compound	space group	system	theory	remark	defect formation energy [eV]
cubic barium stannate	Pm-3m	neutral vacancy on the Ba sublattice, 40-atom simulation cell, with respect to the elemental phases	RPBE	doubtful: it includes the strain energy of another functional's geometry	7.76